Simulation summary

Calculations on the gas-phase reaction AlHCl2 → AlHCl + Cl with a collision-limit estimate on PBE0-D3(BJ) (remark: not checked against measurements) yield an upper limit of log10 k∞ (k∞ in s⁻¹) at 200 °C of -36.0, an upper limit of log10 k∞ (k∞ in s⁻¹) at 300 °C of -26.8 and an upper limit of log10 k∞ (k∞ in s⁻¹) at 400 °C of -20.3.
With ωB97M-V//ωB97X-D3(BJ), we obtain for gaseous IrCp2 (name: bis(cyclopentadienyl)iridium) a C 2p character of the excess-electron orbital in the relaxed anion of 49 %, an Ir 5d character of the excess-electron orbital in the relaxed anion of 43 % and a r$_{rms}$ of the extra electron's orbital in the relaxed anion of 2.1 angstrom.